First-principles data

When VZn (P21/m) is calculated with PBEsol, the ⟨d_NN⟩ (Zn site, 12-fold coordination) is 2.663 Å. We ran r2SCAN on Ag6Zn (C2/m) and found that its ⟨d_NN⟩ (Zn site, 12-fold coordination) is 2.860 Å. When PdZn (C2/m) is calculated with r2SCAN, the ⟨d_NN⟩ (Zn site, 12-fold coordination) is 2.729 Å.